Computed values

| Crystal | System | Functional | Remark | Result |
|---|---|---|---|---|
| P–As pair (neutral atoms, isolated) | lowest electronic state found, head-on collision, by centre-of-mass energy | scalar-relativistic Hartree-Fock | not checked against measurements | distance of closest approach (at 1000 eV) 0.500 Å; distance of closest approach (at 3000 eV) 0.329 Å |
| amorphous indium gallium oxide (1:5 In:Ga) with one O replaced by N | charge -1, as a nitride ion, with N bonded to Ga at 1.90 Å, Ga at 1.91 Å, Ga at 2.01 Å, Ga at 2.04 Å | DFT (r2SCAN) | a learned potential made the glass | highest harmonic wavenumber of the defect's atoms, with the host held 740 cm-1; Bader charge of that N -1.70 e |